When COOH adsorbed on Si-terminated t-WSi2(112) is calculated with rev-vdW-DF2 (remark: this method missed its lab check), the formation energy w.r.t. H2O(g) + CH4(g) + H2(g) is 1.29 eV. When BCl(ads) on Cu(111) is calculated with RPBE//rev-vdW-DF2 (remark: the same calculation in rev-vdW-DF2 missed its lab check), the formation energy w.r.t. BH3(g) + HCl(g) + H2(g) is -0.83 eV. When the F_O defect in a-In-Ga-O (In/Ga = 1/2) (at an O site originally bonded to Ga at 1.79 Å, Ga at 1.83 Å, Fermi level at the conduction band minimum, against ½F2 and ½O2) is calculated with DFT (r2SCAN) (remark: a learned potential made the glass; not checked against measurements; one site in one model), the defect formation energy, q = +1 is -0.70 eV and the defect formation energy, q = -1 is -0.37 eV. When oxygen interstitial in melt-quenched amorphous InGaZnO4 (270 K/ps) (at a site where it rests at charge 0 as a peroxide ion, with O bonded to Zn at 1.91 Å, Ga at 2.05 Å, and O bonded to Ga at 1.98 Å, Zn at 1.99 Å, Fermi level at the conduction band minimum, against ½O2) is calculated with hybrid DFT (HSE06) (remark: a learned potential made the glass; not checked against measurements, and a related check on crystals missed; a single hole may be bound too weakly; one site in one model), the defect formation energy, q = -1 is -0.19 eV. We ran optB88-vdW//rev-vdW-DF2 on SiHN(CH3)2 adsorbed on C54-TiSi2(111) with Si termination (remark: the same calculation in rev-vdW-DF2 missed its lab check) and found that its ΔE_form (ref. CH4(g), NH3(g), SiH4(g), H2(g)) is 0.81 eV. We ran hybrid DFT (HSE06) on oxygen vacancy in amorphous In–Ga–Zn–O (In:Ga:Zn = 4:1:1) (averaged over 3 sites whose O site has 2 In and 1 Ga neighbours, Fermi energy at the CBM, μ taken from ½O2) (remark: a learned potential made the glass; not checked against measurements; some of its traps are shallow in r2SCAN, and may ionise in a larger cell) and found that its defect formation energy, q = 0 is 3.23 eV. We ran hybrid DFT (HSE06) on a vacant O site near the interface of (001)-oriented monoclinic HfO2 on amorphous SiO2 (0.2 Å into the monoclinic HfO2 from interface 1, at a site bonded to 2 Hf + 1 Si, Fermi level at the VBM of monoclinic HfO2, against O2 molecules) (remark: one site in one model; the defect moves or rebonds away from this site; not checked against measurements) and found that its formation energy (q = +2) is -3.54 eV. We ran hybrid DFT (HSE06) on the F_O defect in a-In-Ga-O (In/Ga = 3/1) (fourfold O site in the pristine host with Ga at 1.95 Å and In at 2.14, 2.26 and 2.45 Å, E_F = E_C, ½F2 and ½O2 as references) (remark: a learned potential made the glass; not checked against measurements; one site in one model; includes a lasting rearrangement of the glass) and found that its defect formation energy, q = -1 is 2.20 eV. We ran r2SCAN+rVV10//rev-vdW-DF2 on RuH(PF2)(PF3)2(ads) on Ru(0001) (remark: the same calculation in rev-vdW-DF2 missed its lab check) and found that its formation energy taking Ru(s), HF(g), PH3(g) and H2(g) as the reference states is -9.33 eV. When B2 adsorbed on Mo(110) is calculated with rev-vdW-DF2 (remark: this method missed its lab check), the formation energy (reference species: BH3(g), H2(g)) is -2.24 eV. When oxygen interstitial close to the amorphous Al2O3/amorphous InGaZn4O7 interface (2.3 Å into the amorphous Al2O3 from interface 2, bonded to 3 Al at charge 0, bonded to 3 Al at charge -2, Fermi level at the VBM of amorphous InGaZn4O7, against O2 molecules) is calculated with DFT (r2SCAN) (remark: one site in one model; the defect moves or rebonds away from this site; not converged with the cell's size; not checked against measurements), the formation energy (q = -1) is 1.26 eV and the formation energy (q = -2) is 1.87 eV. When atomic O on acac-precovered Rh(111) (1.9 acac/nm²) (1.57 nm² cell, acac: acetylacetonate) is calculated with optB88-vdW//rev-vdW-DF2 (remark: the same calculation in rev-vdW-DF2 missed its lab check on clean surfaces), the formation energy (reference species: H2O(g), H2(g)) is 0.21 eV. We ran DFT (r2SCAN) on an N vacancy near the interface of Si3N4 on the polar faces of Al0.25Ga0.75N (5.3 Å into the amorphous Si3N4 from interface 2, the N face, (000-1), of Al0.25Ga0.75N against Si3N4, at a site bonded to 3 Si, Fermi level at the VBM of Al0.25Ga0.75N, against N2 molecules) (remark: one site in one model; includes a wider rearrangement of the stack; not converged with the cell's size; not checked against measurements) and found that its formation energy (q = +3) is -3.52 eV. When the fluorine-on-oxygen substitutional defect in amorphous indium-gallium-zinc oxide (In:Ga:Zn molar ratio of 2:2:1) (O site with d(O–Ga) = 1.93 Å, d(O–In) = 2.09, 2.15 Å and d(O–Zn) = 2.15 Å in the defect-free cell, ε_F at CBM, μ = ½E(F2) and ½E(O2)) is calculated with hybrid DFT (HSE06) (remark: a learned potential made the glass; not checked against measurements; one site in one model), the defect formation energy, q = +1 is -0.95 eV. When NH2 on Si-terminated TaSi2(10-12) is calculated with optB88-vdW//rev-vdW-DF2 (remark: the same calculation in rev-vdW-DF2 missed its lab check), the formation energy (reference species: NH3(g), H2(g)) is -1.24 eV. We ran HISS on the nitrogen-on-oxygen substitutional defect in amorphous indium-gallium-zinc oxide (In:Ga:Zn molar ratio of 2:1:1) (E_F = E_C, μ = ½E(N2) and ½E(O2), site with original d(O–Ga) = 1.79 Å, d(O–Zn) = 1.93 Å, d(O–In) = 2.08 Å) (remark: a learned potential made the glass; not checked against measurements, and a related check on crystals missed; a single hole may be bound too weakly; one site in one model) and found that its defect formation energy, q = 0 is 4.71 eV. When As on Ga's site near the interface of Al2O3 on As-terminated In0.5Ga0.5As(001) (2.2 Å into the In0.5Ga0.5As from interface 2, the lower As-terminated (001) face of In0.5Ga0.5As against Al2O3, at a site bonded to 4 As, Fermi level at the VBM of In0.5Ga0.5As, against grey As and α-Ga) is calculated with hybrid DFT (HSE06) (remark: one site in one model; includes a wider rearrangement of the stack; a hybrid's energy for a metal is a doubtful reference; not checked against measurements), the formation energy (q = +2) is 0.92 eV. When cyclo[CH2CHCHCHCHCH] adsorbed on Si-terminated hexagonal MoSi2(10-11) is calculated with r2SCAN+rVV10//rev-vdW-DF2 (remark: the same calculation in rev-vdW-DF2 missed its lab check), the formation energy (reference species: CH4(g), H2(g)) is 6.46 eV. We ran HISS on the fluorine-on-oxygen substitutional defect in amorphous indium-gallium-zinc oxide (In:Ga:Zn molar ratio of 1:3:6) (E_F = E_C, relative to ½F2 and ½O2, O site with neighbors Zn (1.92 Å), Zn (1.97 Å), Ga (2.03 Å) and In (2.23 Å) in the pristine host) (remark: a learned potential made the glass; not checked against measurements; one site in one model; the ion has left its site, so it's more like an interstitial near a neutral vacancy) and found that its defect formation energy, q = -1 is 0.11 eV. We ran HSE06 (relaxed in HSE06) on a-In-Ga-Zn-O (In:Ga:Zn = 1:2:1) containing an F_i defect (fluoride when the charge is -1, with F bonds of 1.98 Å to Zn, 1.99 Å to Ga and 2.10 Å to a second Zn, Fermi level at the CB minimum, μ_F taken from ½F2) (remark: a learned potential made the glass; not checked against measurements; one site in one model) and found that its defect formation energy, q = -1 is -3.23 eV. We ran rev-vdW-DF2 on Si-terminated IrSi(011) slab (axes b < a < c) carrying adsorbed IrH(PF3)2 (remark: this method missed its lab check) and found that its formation energy taking Ir(s), HF(g), PH3(g) and H2(g) as the reference states is -5.87 eV. When Si-terminated PtSi(011) slab (axes b < a < c) carrying adsorbed Pt(CH3)2(CO) is calculated with rev-vdW-DF2 (remark: this method missed its lab check; some starts fell apart, so it may be short-lived), the formation energy taking Pt(s), CH4(g), H2O(g) and H2(g) as the reference states is 2.85 eV. When a-In-Ga-Zn-O (In:Ga:Zn = 10:1:1) containing an Cl_i defect (site where it sits as a chloride ion in charge state -1, Cl bonded to two In atoms at 2.49 and 2.54 Å, E_F at the CBM, relative to ½Cl2) is calculated with HISS (remark: a learned potential made the glass; not checked against measurements; one site in one model), the defect formation energy, q = -1 is -1.27 eV. When c-[CH2CH2CHCHCH] adsorbed on Al3Ti(110) with Al termination is calculated with optB88-vdW//rev-vdW-DF2 (remark: the same calculation in rev-vdW-DF2 missed its lab check), the formation energy (reference species: CH4(g), H2(g)) is 4.59 eV.